DFT results

formula & symmetry & system & functional & electron affinity [eV] \\
\hline
HfOS & P213 & (001) surface, 8.4 Å film & PBEsol & 3.00 \\